compound & symmetry & case & functional & result \\
\hline
orthorhombic ordered Mg$_{0.5}$Zn$_{0.5}$Se & Pmn2$_{1}$, No. 31 & - & r²SCAN & lowest optical phonon at the zone centre (negative if imaginary) 31.58 cm⁻¹; mean lattice thermal conductivity at 300 K 6.629 W/(m K); mean lattice thermal conductivity at 300 K with a single isotope of each element 6.830 W/(m K) \\
monoclinic Au$_{2}$GeHgS$_{2}$Te$_{2}$ & C2, No. 5 & lattice parameters set to Ag$_{2}$HgGeS$_{2}$Te$_{2}$ values & r²SCAN & lowest optical phonon at the zone centre (negative if imaginary) 24.64 cm⁻¹ \\